LaAgSb (I41md) was studied in HSE, where its density of electronic states g(E) within roughly 0.2 eV on either side of the Fermi level equals 0.493 states/eV per atom.
Within GGA-PBEsol, L11 CuPt (R-3m, #166) is found to have a density of electronic states g(E) within roughly 0.2 eV on either side of the Fermi level of 0.429 states/eV per atom, a mean Fermi velocity ⟨v_F⟩ of 7.348 10⁵ m/s, an unscreened plasma energy averaged over polarisation directions of 7.037 eV, a free-carrier plasma energy in the ab plane of 7.876 eV, a c-axis Drude plasma frequency of 4.948 eV and a ρ × λ (directional average) of 8.205 10⁻¹⁶ Ω m².
cubic perovskite BaMoO₃ (Pm-3m, #221) (-0.5% [001] uniaxial strain) was studied in HSE, where its density of electronic states g(E) within roughly 0.2 eV on either side of the Fermi level equals 0.318 states/eV per atom, its energy relative to the unstrained structure equals 0.100 meV/atom and its applied uniaxial stress (σ > 0 for tension) equals -0.623 GPa.
AlN₂Sc (C2/m, #12) was studied in MS1, where its atomic volume equals 11.7 Å3/atom.